Simulation summary

With rev-vdW-DF2, we obtain for an ordered monolayer of the phosphonic acid C4H11O3P (R-PO(OH)2 → RPO3H* + H*, R = butyl, H* on a surface anion) on unfunctionalized RuO2(110) (areal density 2.55 nm⁻², 1-molecule supercell) (remark: not checked against measurements; r2SCAN+rVV10's magnetism here may be an artefact; without spin, though the layer may be magnetic) a reaction energy per molecule relative to the uncoated surface and gas-phase molecules (negative = favorable) of -3.84 eV and a grafting energy per unit area from the vapour onto the ungrafted surface (negative = favourable) of -9.8 eV/nm².
With BEEF-vdW on rev-vdW-DF2 geometries, we obtain for an ordered monolayer of the amine C8H19N (R-NH2 → RNH2*, R = octyl) on unpassivated (010) face of β-Ga2O3 (areal density 2.91 nm⁻², 2-molecule supercell) (remark: not checked against measurements; the uncoated surface has a lower, rebuilt form; includes a rearrangement of the surface) a reaction energy per molecule relative to the uncoated surface and gas-phase molecules (negative = favorable) of -1.92 eV.
With r²SCAN+rVV10 on rev-vdW-DF2 geometries, we obtain for an ordered monolayer of the thiol C18H38S (R-SH → RS* + ½ H2, R = octadecyl) on bare Co(0001) surface (areal density 3.81 nm⁻², 1-molecule supercell) (remark: not checked against measurements) a reaction energy per molecule relative to the uncoated surface and gas-phase molecules (negative = favorable) of -3.21 eV and a Φ_bare of 5.11 eV.
With r²SCAN+rVV10 on rev-vdW-DF2 geometries, we obtain for an ordered monolayer of the thiol C12H23F3S (R-SH → RS* + ½ H2, R = 12,12,12-trifluorododecyl) on bare Ni(111) surface (areal density 4.81 nm⁻², 1-molecule supercell) (remark: not checked against measurements) a reaction energy per molecule relative to the uncoated surface and gas-phase molecules (negative = favorable) of -2.81 eV and a Φ_bare of 5.00 eV.
With r²SCAN+rVV10 on rev-vdW-DF2 geometries, we obtain for an ordered monolayer of the thiol C12H10S (R-SH → RS* + H*, R = biphenyl-4-yl, H* on a surface anion) on unfunctionalized AlN(10-10) (areal density 4.32 nm⁻², 2-molecule supercell) (remark: not checked against measurements) a reaction energy per molecule relative to the uncoated surface and gas-phase molecules (negative = favorable) of -3.82 eV.
With r²SCAN+rVV10 on rev-vdW-DF2 geometries, we obtain for an ordered monolayer of the amine C4H11N (R-NH2 → RNH2*, R = butyl) on bare α-Al2O3(1-102) slab (areal density 4.11 nm⁻², 1-molecule supercell) (remark: not checked against measurements) a reaction energy per molecule relative to the uncoated surface and gas-phase molecules (negative = favorable) of -2.10 eV.
With BEEF-vdW on rev-vdW-DF2 geometries, we obtain for an ordered monolayer of the sulfonic acid C8H18O3S (R-SO3H → RSO3* + ½ H2, R = octyl) on bare Rh(111) surface (areal density 4.6 nm⁻², 2-molecule supercell) (remark: not checked against measurements) a reaction energy per molecule relative to the uncoated surface and gas-phase molecules (negative = favorable) of -1.17 eV and a Φ_bare of 5.36 eV.
With r²SCAN+rVV10 on rev-vdW-DF2 geometries, we obtain for an ordered monolayer of the phosphonic acid C6H7O3P (R-PO(OH)2 → RPO3H* + H*, R = phenyl, H* on a surface anion) on bare tetragonal SrTiO3(001), SrO-ended (areal density 3.3 nm⁻², 1-molecule supercell) (remark: not checked against measurements; protons moved, so the layer isn't quite the equation's product) a reaction energy per molecule relative to the uncoated surface and gas-phase molecules (negative = favorable) of -3.41 eV.
With BEEF-vdW on rev-vdW-DF2 geometries, we obtain for an ordered monolayer of the carboxylic acid C11H5F17O2 (R-COOH → RCOO* + ½ H2, R = 1H,1H,2H,2H-perfluorodecyl) on unfunctionalized NiAl(110) (areal density 3.46 nm⁻², 2-molecule supercell) (remark: not checked against measurements) a reaction energy per molecule relative to the uncoated surface and gas-phase molecules (negative = favorable) of -2.21 eV and a Φ_bare of 4.91 eV.
Calculations on an ordered monolayer of the amine C10H6F17N (R-NH2 → RNH2*, R = 1H,1H,2H,2H-perfluorodecyl) on bare WC(0001), ending in W (areal density 2.28 nm⁻², 1-molecule supercell) with optB88-vdW on rev-vdW-DF2 geometries (remark: not checked against measurements) yield a reaction energy per molecule relative to the uncoated surface and gas-phase molecules (negative = favorable) of -2.36 eV.
With optB88-vdW on rev-vdW-DF2 geometries, we obtain for an ordered monolayer of the carboxylic acid C13H10O2 (R-COOH → RCOO* + H*, R = biphenyl-4-yl, H* on a surface anion) on unpassivated (110) face of rutile-structured TiO2 (areal density 5.23 nm⁻², 2-molecule supercell) (remark: not checked against measurements; sensitive to the slab's thickness; not every molecule is bonded to the surface; protons moved, so the layer isn't quite the equation's product) a reaction energy per molecule relative to the uncoated surface and gas-phase molecules (negative = favorable) of -2.40 eV.
Calculations on an ordered monolayer of the sulfonic acid C8H18O3S (R-SO3H → RSO3* + ½ H2, R = octyl) on bare Ta(110) (3.72 molecules per nm², 2 per cell) with r²SCAN+rVV10 on rev-vdW-DF2 geometries (remark: not checked against measurements) yield a reaction energy per molecule relative to the uncoated surface and gas-phase molecules (negative = favorable) of -3.31 eV and a Φ_bare of 5.01 eV.